* NbW3S3Se5 (Pm, #6), substitutional phosphorus impurity at the sulfur site (P_S) (site 2 of 3), 1 of 6 replaced: HSE (remark: doubtful: it includes the strain energy of another functional's geometry) energy of substitution 1.83 eV
* SrCuO2 (Cmcm), Pd substituting for Cu, 1 in 8: AM05 (remark: doubtful: it includes the strain energy of another functional's geometry) energy of substitution 0.38 eV
* Sr2ZnAsBi (P-1, #2), substitutional lutetium impurity at the strontium site (Lu_Sr) (3-fold site), 1 of 12 replaced: HSE energy of substitution 0.81 eV
* MgNiP2O7 (C2), N substituting for O (site 1 of 4), 1 in 21: r²SCAN energy of substitution 4.47 eV
* Pt3Al (P4/mbm, #127), substitutional ruthenium impurity at the platinum site (Ru_Pt) (site 1 of 3), 1 of 24 replaced: rev-vdW-DF2 (remark: doubtful: it includes the strain energy of another functional's geometry) energy of substitution 1.20 eV
* MgHg2Te3 (Cm, #8), substitutional iodine impurity at the tellurium site (I_Te) (next to 2 Hg and 2 Mg), 1 of 18 replaced: GGA-PBEsol (remark: doubtful) energy of substitution -0.02 eV
* CsPbBr3 (Cmcm), Se substituting for Br (4-fold site), 1 in 18: SevenNet-l3i5+D3(BJ) (machine-learned potential) energy of substitution 2.03 eV
* GaAl3N2P2 (Cm, #8), substitutional sulfur impurity at the nitrogen site (S_N) (next to 3 Al and 1 Ga), 1 of 8 replaced: SOGGA11 energy of substitution -0.12 eV
* Hf4AuGaN2 (P-6m2, #187), substitutional germanium impurity at the gallium site (Ge_Ga), 1 of 4 replaced: GGA-PBEsol energy of substitution -0.19 eV
* ZrS (P4/nmm), Cl substituting for S, 1 in 16: r2SCAN+D3(BJ) energy of substitution 1.53 eV
* ZrTi2N4 (Cmcm, #63), substitutional antimony impurity at the titanium site (Sb_Ti), 1 of 12 replaced: HSE energy of substitution 5.48 eV
* Ga2S2Te (I41md, #109), substitutional bromine impurity at the tellurium site (Br_Te), 1 of 6 replaced: PET-OMat-S (machine-learned potential) energy of substitution 0.01 eV
* Mg3Nb6O11 (P-3m1), Zr substituting for Nb, 1 in 12: HSE (remark: doubtful: it includes the strain energy of another functional's geometry) energy of substitution -0.35 eV
* HfNi4Al3 (P4/mmm), Cd substituting for Al (site 3 of 3), 1 in 12: r2SCAN+SOC (remark: doubtful: it includes the strain energy of another functional's geometry) energy of substitution 1.50 eV
* VMo4GeSi2 (C2/c, #15), substitutional zinc impurity at the germanium site (Zn_Ge), 1 of 4 replaced: r2SCAN+SOC (remark: doubtful: it includes the strain energy of another functional's geometry) energy of substitution -0.10 eV
* CaMg5Ga2 (Immm), Si substituting for Ga, 1 in 6: DFT-LDA (remark: doubtful: it includes the strain energy of another functional's geometry) energy of substitution 0.05 eV
* CrFeIr2 (Pmm2, #25), substitutional tungsten impurity at the chromium site (W_Cr), 1 of 8 replaced: DFT-LDA (remark: doubtful: it includes the strain energy of another functional's geometry) energy of substitution 4.15 eV
* antiperovskite Ca3SnO, substitutional chlorine impurity at the oxygen site (Cl_O), 1 of 7 replaced: GGA-PBEsol energy of substitution 3.80 eV
* IrAl2O6 (P42/mnm, #136), substitutional zinc impurity at the aluminum site (Zn_Al), 1 of 8 replaced: PET-OMat-S (machine-learned potential) energy of substitution 5.29 eV
* cinnabar-type HgSe (P3221, #154), substitutional molybdenum impurity at the mercury site (Mo_Hg), 1 of 12 replaced: optB88-vdW (remark: doubtful: it includes the strain energy of another functional's geometry) energy of substitution 1.21 eV
* Ta3Sn (Pm-3n), Y substituting for Ta, 1 in 24: HSE energy of substitution 1.23 eV
* SrNiAl2 (Cmcm, #63), substitutional silicon impurity at the aluminum site (Si_Al), 1 of 16 replaced: MACE-MPA-0 (machine-learned potential) energy of substitution -0.19 eV
* L12 TiAl3 (Pm-3m, #221), substitutional zirconium impurity at the titanium site (Zr_Ti), 1 of 8 replaced: r2SCAN+D3(BJ)-ATM energy of substitution -0.26 eV
* IrAl6Si2 (P31m, #157), substitutional platinum impurity at the iridium site (Pt_Ir), 1 of 6 replaced: DFT-LDA (remark: doubtful: it includes the strain energy of another functional's geometry) energy of substitution -0.01 eV